Simulation summary

crystal & theory & remark & result \\
\hline
Ta2N(10-10) on top of AlInN2(010) [wurtzite (10-10)] & r2SCAN+rVV10 & this method failed a lab check: work of separation & separation work 3.18 J/m^2 \\
R-3m B6As(10-11) on F-43m InAs(110) & r2SCAN+rVV10 & - & separation work 1.80 J/m^2; shortest nearest-neighbor distance across the interface 2.13 Å; interfacial dipole shift 0.92 eV \\
cubic CdSe(110) on top of InGaAs2(100) [zincblende (110)] & r2SCAN+rVV10 & - & separation work 1.20 J/m^2; distance between the closest film and substrate atoms 2.48 Å; potential step due to the interface dipole 0.00 eV \\
Mo(110) on top of ZnAs(010) & r2SCAN+rVV10 & this method failed a lab check: work of separation & separation work 2.75 J/m^2 \\
Im-3m W(110) on F-43m CdSe(110) & r2SCAN+rVV10 & this method failed a lab check: work of separation & separation work 1.85 J/m^2 \\
Re(0001)/Si-terminated FeSi-type CoSi(111) & r2SCAN+rVV10 & - & ideal work of separation (W_sep) 4.34 J/m^2; adhesion work (no more than twice the surface energy of the metal) 4.34 J/m^2; angle of contact 69 degrees; interfacial spacing d 1.62 Å \\
CaZnF4(001) on top of BaS(100) & r2SCAN+rVV10 & - & separation work 0.57 J/m^2; shortest nearest-neighbor distance across the interface 2.28 Å; interfacial dipole shift 0.60 eV \\
Ca(111) on top of V2AlC(0001) & r2SCAN+rVV10 & - & separation work 2.31 J/m^2; shortest nearest-neighbor distance across the interface 2.88 Å; contact potential difference -1.77 eV \\